Simulation summary

PBE gives Pb<sub>4</sub>Te<sub>3</sub>S [Pm-3m, no. 221] (remark: doubtful: the cell and its end members may not have kept one structure) an energy of mixing from PbS and PbTe in the Fm-3m structure of 58.37 meV/atom.
RPBE gives the (110) surface of rock-salt ScN [Fm-3m] (9.6 Å film) an ionization potential of 3.2 eV.
PBE gives the (110) facet of NbHfCN [P4/mmm, no. 123] (4.5 Å film) a work function of 2.9 eV.
WC gives the (11-20) facet of AlScN<sub>2</sub> [P3m1, no. 156] (5.0 Å film) (remark: doubtful: it includes the strain energy of another functional's geometry) a surface energy of 1.8 J/m².
PBEsol gives the (010) surface of HfVO4 [Cmmm] (13.2 Å film) a density of states within about 0.2 eV of the Fermi level of 0.508 states/eV per atom, a spin polarisation near the Fermi level of 100 % and a largest spin moment on one atom of 0.892 μB.
r2SCAN predicts that C substituting for N (site 2 of 6) in TaVN2 [Cm] (8.33% C) has a lattice constant a of 10.16 Å, a lattice constant b of 5.626 Å, a lattice constant c of 5.077 Å, a mean distance from the doped site to its 5 nearest neighbours of 2.083 Å and a change in volume per atom of 0.350 %.
HSE06@PBE predicts that a nanosheet of W<sub>2</sub>S<sub>3</sub>Te [Pmn2<sub>1</sub>, no. 31] (1 layer) (remark: doubtful) has an electron affinity of 2.9 eV.
WC predicts that the (11-20) facet of AuPt [P-6m2, no. 187] (8.3 Å film) has a work function of 5.2 eV.
PBEsol+D3(BJ) predicts that the point defect Ge<sub>Si</sub> (site 2 of 2) in SnMg<sub>4</sub>Si<sub>3</sub>N<sub>8</sub> [C2, no. 5] (1 in 6) (remark: doubtful: it includes the strain energy of another functional's geometry) has a substitution energy of 2.4 eV.
PBE predicts that the point defect Pb<sub>Ga</sub> in B2 GaNi [Pm-3m, no. 221] (1 in 16) has a density of states within about 0.4 eV of the Fermi level of 0.483 states/eV per atom.
PBEsol predicts that the (10-11) facet of C [R-3, no. 148] (7.1 Å film, hydrogen-capped) has a surface energy relative to the bulk and H2 molecules of -1.591 J/m².
PBE gives the (100) facet of Rh<sub>2</sub>FeSb [I4/mmm, no. 139] (4.0 Å film) a net moment of 0.9 μB per atom.
PBEsol gives NiPtCo<sub>2</sub> [Cmmm, no. 65] a volume of 12 Å³ per atom.
PBEsol+D3 predicts that the point defect Tl<sub>Sr</sub> in SnSrNCl [R3m, no. 160] (14.3% Tl) has a net spin moment of the cell of 0.969 μB and a largest spin moment on one atom of 0.124 μB.
PBE gives the (11-20) facet of MoZrP<sub>2</sub> [P-6m2, no. 187] (9.9 Å film) (remark: doubtful: it includes the strain energy of another functional's geometry) a surface energy of 2.0 J/m².
MEAM (force field) gives FeMn [Pm-3m, no. 221] a volume of 12 Å³ per atom.